Calculated properties

At the r2SCAN meta-GGA level, the (110) surface of Sc4PS4 (I4/m) (11.5 Å film) shows a work function of 3.67 eV.
At the DFT-LDA level, the (10-10) surface of ScPd2AgGa2 (P-3m1) (7.6 Å film) shows a work function of 4.75 eV.
At the DFT (PBEsol) level, a thin (001)-oriented layer of Sr3Au2Ge2 (approximately 14 Å thick, indexed in the ordered unit cell, with Ca on the outermost Sr sites) shows a work function of 3.40 eV.
At the DFT (PBEsol) level, the (100) surface of V2WCr3 (Cmmm) (4.1 Å film) shows a work function of 4.75 eV.
According to HSE06 hybrid DFT, the (010) orthorhombic CuZn3Ga surface (Cmcm) (film thickness 11.5 Å) has a work function of 4.00 eV.
According to r2SCAN meta-GGA, the (001) monoclinic Sr4RhAg surface (C2/c) (film thickness 11.5 Å) has a work function of 2.48 eV.
At the DFT (PBEsol) level, the (100) tetragonal PdNiP surface (P4/nmm) (film thickness 3.6 Å) shows a work function of 4.87 eV.
At the DFT (PBEsol) level, the (100) surface of Ti2IrGe2 (P4/mnc) (9.6 Å film) shows a work function of 3.99 eV.
According to DFT (PBEsol), the (11-20) rhombohedral BaPdNiGa surface (R3m) (film thickness 4.3 Å) has a work function of 3.52 eV.
According to vdW-DF2, the (110) tetragonal Ti3PdNi2 surface (P4/mmm) (film thickness 7.9 Å) has a work function of 3.71 eV.
At the r2SCAN meta-GGA level, the (100) orthorhombic IrAl3 surface (Pnma) (film thickness 10.6 Å) (remark: doubtful) shows a work function of 4.73 eV.
At the r2SCAN+SOC level, the (110) L10 CoNi surface (film thickness 5.1 Å) shows a work function of 4.67 eV.
According to HSEsol, the (101) tetragonal V8W surface (I4/mmm) (film thickness 8.5 Å) has a work function of 3.90 eV.
According to BEEF-vdW, the (001) monoclinic Sc3Ag2Ga4 surface (C2/m) (film thickness 21.8 Å) has a work function of 4.24 eV.
According to HSE06 hybrid DFT, the (100) monoclinic Ru4NiSi5 surface (C2/m) (film thickness 17.6 Å) has a work function of 4.98 eV.
According to r2SCAN meta-GGA, the (100) tetragonal CaHfIr surface (P4/nmm) (film thickness 6.7 Å) has a work function of 3.47 eV.